Simulation summary

[DFT (PBEsol)] GaCuPt2 (No. 123), Cu_Pt⁰, 32 atoms/cell: density of states within about 0.4 eV of the Fermi level = 0.214 states/eV per atom
[BLYP] NiPt2Ta(100) surface (No. 59), film thickness 6.6 Å: density of states within about 0.2 eV of the Fermi level = 0.427 states/eV per atom
[r2SCAN meta-GGA] TaHf2Si2(100) surface (No. 127), film thickness 10.2 Å: density of states within about 0.2 eV of the Fermi level = 0.663 states/eV per atom
[vdW-DF-cx] AcLaS4 (Cm), (010) surface, 12.9 Å film: computed smallest direct gap = 1.884 eV
[r2SCAN meta-GGA] Pd2Co3Fe (No. 156): net moment = 1.56 μB/atom
[r2SCAN+SOC] Zn7Ir3 (No. 12) (remark: doubtful: it includes the strain energy of another functional's geometry): energy of formation = -0.23 eV/atom
[DFT (PBEsol)] AgCo2Ir(11-20) surface (No. 166), film thickness 6.6 Å: computed band gap = 0.00 eV
[HISS] rutile vanadium dioxide, Co_V, 12.5% Co substitution (remark: doubtful: the cell isn't fully relaxed): density of states within about 0.4 eV of the Fermi level = 0.066 states/eV per atom, spin polarisation near the Fermi level = 100 %, net spin moment of the cell = 6 μB, largest spin moment on one atom = 0.880 μB
[DFT (PBEsol)] Cr4CuSnSe8 (No. 119): density of states within about 0.4 eV of the Fermi level = 0.259 states/eV per atom, spin polarisation near the Fermi level = 34.07 %, largest spin moment on one atom = 2.834 μB
[DFT (PBEsol)] Ni5SiAs (No. 123), Ga_As, 1-in-4 replacement: density of states within about 0.4 eV of the Fermi level = 0.423 states/eV per atom
[r2SCAN meta-GGA] YRuIrB2 (I-4m2): density of states within about 0.4 eV of the Fermi level = 0.285 states/eV per atom
[DFT (PBEsol)] MnV3Zr2 (No. 166), Nb_Zr, 1-in-8 replacement: density of states within about 0.4 eV of the Fermi level = 1.085 states/eV per atom
[AM05] Ni8Pt2Fe, (100) film, slab thickness of about 12 Å, indexed in the ordered cell, Pt atoms nearest the surface replaced with Pd: net moment = 0.79 μB/atom
[r2SCAN meta-GGA] Ga2La5 (No. 15), Si_Ga, 1-in-8 replacement (remark: doubtful: the cells may differ in a second way, such as a distortion that only some of them made, so their differences needn't come from the stated change): density of states within about 0.4 eV of the Fermi level = 1.059 states/eV per atom
[r2SCAN meta-GGA] MgSc2Ir, (110) film, about 9 Å thick (on the ordered crystal's own axes), with Ru for the outermost Ir: work function = 3.74 eV
[DFT (PBEsol)] Zr6PtPd (I4/mmm): volume = 20.0 Å³/atom